Computed values

Q: What does DFT (r2SCAN) give for KBrF6 [R-3m, No. 166]?
A: The quadrupole coupling size (Br) is 10.7 MHz, the highest NQR line (Br) is 5.36 MHz, the field gradient Vzz (F) is 20.1 ×10²¹ V/m² and the field gradient's asymmetry (F) is 0.08.

Task: estimate the DFT (r2SCAN) result for Ni2PdPt8 [C2/m, No. 12].
Answer: plasma frequency 4.28 eV, rms Fermi velocity 3.25 ×10⁵ m/s, resistivity times mean free path 10.3 ×10⁻¹⁶ Ω m², lowest plasma frequency 4.20 eV, highest plasma frequency 4.32 eV and resistivity times mean free path along best axis 9.33 ×10⁻¹⁶ Ω m²

Q: What does DFT (r2SCAN) give for CaHfGeO5 [C2/c, No. 15]?
A: The formation energy is -3.01 eV per atom.

Task: estimate the r²SCAN+rVV10 result for C5H16CdCl2O9P2 [P-1, No. 2].
Answer: hole mass (at 14° from the normal to the ab plane) 8.5 m_e, hole mass (at 23° from a) 32 m_e and hole mass (at 21° from [1−10]) 46 m_e

Q: What does DFT (r2SCAN) give for NiPt [Pmmn]?
A: The nearest neighbours (Ni–Pt) is 2.52 Å.

Task: estimate the DFT (r2SCAN) result for TiNi6Ga [P4/mmm, No. 123].
Answer: Curie temperature 27 K, mean field temperature 32 K, Curie Weiss temperature 32 K and magnon bandwidth 204 meV

Task: estimate the DFT (r2SCAN) result for Ca3Fe2O5Cl2 [I4/mmm, No. 139].
Answer: Neel temperature 627 K, mean field temperature 1250 K, Curie Weiss temperature -1250 K, magnon bandwidth 141 meV and fastest magnon speed 51 km/s

Q: What does r²SCAN shifted to the HSE06 gap give for Li2TlNbS4 [I-42m, No. 121]?
A: The refractive index at 589 nm (across c) is 2.88 and the refractive index at 589 nm (along c) is 2.68.